Computed values

Q: What does MACE-MPA-0 (machine-learned potential) give for HfZr3O8 [Pm]?
A: The bulk modulus is 210 GPa.